Calculated properties

We ran r²SCAN+rVV10 on the reaction Si-N + HBr → Si-Br + H-N of one molecule with one Si-N bond in silicon-rich hydrogenated amorphous silicon nitride (SiN:H) with 13% H (modelled as Si52N56H16) (at one 1.78 Å bond picked for a low transition state, with the attacked Si bonded to 3 N and 1 Si, and the leaving N to 3 Si at angles of 103° and 113° to the bond, at the transition state) (remark: the glass is a bond-switching model; the attacked bond doesn't fully break) and found that its net Bader charge of the silicon atom under attack is 2.67 e, its Bader charge q(N) of the leaving atom is -2.19 e, its AIM charge on the bromine atom from the reactant molecule is -0.46 e and its Bader charge q(H) of the transferred atom is 0.34 e.
We ran r²SCAN+rVV10 on the reaction Si-O + HF → Si-F + H-O of one molecule with one Si-O bond in Y₂Si₂O₇ glass (at the TS for cleavage of one typical Si–O bond (length 1.64 Å, Si–O–Si angle 134°, Si center bound to 4 O, departing O to 2 Si)) (remark: a learned potential made the glass; other bonds change too; leaves out any barrier to the bond's final parting) and found that its net Bader charge of the silicon atom under attack is 3.19 e, its Bader charge q(O) of the leaving atom is -1.58 e, its AIM charge on the fluorine atom from the reactant molecule is -0.82 e and its Bader charge q(H) of the transferred atom is 0.71 e.
We ran r²SCAN+rVV10 on the reaction Si-O + HCl → Si-Cl + H-O of one molecule with one Si-O bond in low-density amorphous form of SiO₂ (post-reaction structure for one scissile bond (1.62 Å, chosen for a low TS), attacked Si center bound to 4 O, leaving-group O to 2 Si at 129° to the scissile bond) (remark: the glass is a bond-switching model; the attacked bond doesn't fully break) and found that its net Bader charge of the silicon atom under attack is 3.22 e, its Bader charge q(O) of the leaving atom is -1.52 e, its AIM charge on the chlorine atom from the reactant molecule is -0.74 e and its Bader charge q(H) of the transferred atom is 0.67 e.
We ran r²SCAN+rVV10 on the reaction Si-O + HBr → Si-Br + H-O of one molecule with one Si-O bond in organosilicate glass (SiCOH) with one methyl group to three Si (modelled as Si30C10O55H30) (at one 1.65 Å bond picked for a low transition state, with the attacked Si bonded to 3 O and 1 C, and the leaving O to 2 Si at an angle of 122° to the bond, in the product) (remark: the glass is a bond-switching model) and found that its net Bader charge of the silicon atom under attack is 3.01 e, its Bader charge q(O) of the leaving atom is -1.46 e, its AIM charge on the bromine atom from the reactant molecule is -0.69 e and its Bader charge q(H) of the transferred atom is 0.63 e.
When the reaction Si-N + HCl → Si-Cl + H-N of one molecule with one Si-N bond in hydrogenated amorphous silicon carbonitride (a-SiCN:H, 21 at.% H, Si₄₆N₃₂C₂₆H₂₈ cell) (at one 1.71 Å bond picked for a low transition state and as typical, with the attacked Si bonded to 1 H and 3 N, and the leaving N to 1 H and 2 Si at angles of 92° and 131° to the bond, with the molecule beside it, before it reacts) is calculated with r²SCAN+rVV10 (remark: the glass is a bond-switching model), the net Bader charge of the silicon atom under attack is 2.97 e, the Bader charge q(N) of the leaving atom is -2.01 e, the AIM charge on the chlorine atom from the reactant molecule is -0.49 e and the Bader charge q(H) of the transferred atom is 0.40 e.